Simulation summary

Q: What does transition-state theory on rev-vdW-DF2//r2SCAN+rVV10 give for the etch step (*O)SiF3 + CH3F(g) → *OCH3 + SiF4(g) (CH3F breaking the last Si-O back bond; once the site has reacted with 2 HF) on α-cristobalite SiO₂(101) with an F coverage of 4.9 nm⁻² (1.63 nm² surface cell) (remark: r2SCAN+rVV10 missed its lab check on barriers)?
A: The common logarithm of the reaction frequency per free site in s⁻¹ at 25 °C, gas supplied at 1 Torr is -39.8, the common logarithm of the reaction frequency per free site in s⁻¹ at 250 °C, gas supplied at 1 Torr is -22.2, the common logarithm of the reaction frequency per free site in s⁻¹ at 600 °C, gas supplied at 1 Torr is -12.6, the lg(k/s⁻¹) at 25 °C, reactant already adsorbed is -34.6, the lg(k/s⁻¹) at 250 °C, reactant already adsorbed is -14.9 and the lg(k/s⁻¹) at 600 °C, reactant already adsorbed is -4.3.

Q: What does transition-state theory on HSE06-D3(BJ)//r2SCAN+rVV10 give for the reaction O-H* + SiH2Cl2 → O-SiH2Cl* + HCl (first ligand exchange) on Si(100)-2×1 surface with one OH and one H per dimer and all OH groups aligned on one side of the row (1.18 nm² supercell) (remark: r2SCAN+rVV10 missed its lab check on barriers)?
A: The log10 of the number of barrier crossings per second per free site from the gas at 1 Torr and 100 °C is 0.3, the log10 of the number of barrier crossings per second per free site from the gas at 1 Torr and 200 °C is 0.2, the log10 of the number of barrier crossings per second per free site from the gas at 1 Torr and 300 °C is 0.3, the log10 of the number of barrier crossings per second per free site from the gas at 1 Torr and 400 °C is 0.3, the lg(k/s⁻¹) for passage over the barrier from the adsorbed state at 100 °C is 5.4 and the lg(k/s⁻¹) for passage over the barrier from the adsorbed state at 200 °C is 6.7.

Task: estimate the transition-state theory on RPBE//r2SCAN+rVV10 result for the etch step (*Ge)2(*SiCl)GeCl + HCl(g) → (*Ge)(*SiCl)GeCl2 + *GeH (HCl breaking the Ge-Ge back bond) on Si₀.₅Ge₀.₅(100)-(2×1):Cl (one Cl per dimer atom) (Ge site, nearest neighbors before the step: Cl 2.16 Å, Ge 2.44 Å, Ge 2.45 Å, Si 2.47 Å, bond broken: 2.45 Å, cell area: 1.22 nm²) (remark: r2SCAN+rVV10 missed its lab check on barriers; a lower path may exist; one random arrangement of the alloy).
Answer: decadic logarithm of the barrier-crossing frequency per vacant site in s⁻¹ from the gas at 1 Torr and 25 °C -34.0, decadic logarithm of the barrier-crossing frequency per vacant site in s⁻¹ from the gas at 1 Torr and 250 °C -18.2 and decadic logarithm of the barrier-crossing frequency per vacant site in s⁻¹ from the gas at 1 Torr and 600 °C -9.6